crystal  symmetry  functional  formation energy per atom [eV per atom]  expt.
Al2Ga2Zn13HgS16Cl8  P-4, No. 81  r²SCAN+rVV10  -1.1  -
ScBeZnMgNaSe5  Pm, No. 6  r2SCAN meta-GGA  -1.3  -
PtNa  R-3m, No. 166  r2SCAN meta-GGA  -0.2  -
copper indium telluride  P41212, No. 92  r²SCAN+rVV10  -0.3  CuInTe2 (I-42d): formation enthalpy -107.1 kJ/mol
GdCsF4  Cmcm, No. 63  r2SCAN meta-GGA  -3.9  -
HfZnTeO6  P312, No. 149  r2SCAN meta-GGA  -2.0  -
Be2Pd3Sr  P6/mmm, No. 191  r2SCAN meta-GGA  -0.6  -
SnPdSrSe2S2  P4/nbm, No. 125  r2SCAN meta-GGA  -1.0  -
Pt2CsSe3  R-3m, No. 166  r2SCAN meta-GGA  -0.8  -
Ni4Mn6CsAs2  I4/mmm, No. 139  r2SCAN meta-GGA  -0.4  -
Mg9W12O2H2S24Br16  C2, No. 5  r2SCAN meta-GGA  -1.3  -
bismuth indate  Pnma, No. 62  r2SCAN meta-GGA  -1.5  -
LiBiAl6V8O32  R3  r²SCAN+rVV10  -2.5  -
Hf4AsN4Te  P-6m2  r2SCAN meta-GGA  -1.6  -
Al7O9  C2/m, No. 12  r2SCAN meta-GGA  -3.0  -
RuHf2Sb2  P-4m2, No. 115  r2SCAN meta-GGA  -0.5  -